DFT results

[PBEsol] Li4HgN2 [#166]: hole mass (harmonic mean over directions) = 1.113 m_e, shear modulus (Hill average) = 45.18 GPa, Young's modulus (Hill average) = 110.8 GPa, elastic constant C11 = 119.2 GPa, elastic constant C12 = 23.53 GPa